First-principles data

r2SCAN+rVV10 gives hexafluoroacetylacetone (enol) adsorbed on bare Ru(0001) (1.01 nm² cell) a closest approach of the molecule's C to any surface Ru atom of 2.11 Å, a closest approach of the molecule's O to any surface Ru atom of 2.04 Å, a maximum fractional increase in the molecule's O-C bond length upon adsorption of 12 % and a net Bader charge on the adsorbed molecule of -1.09 e.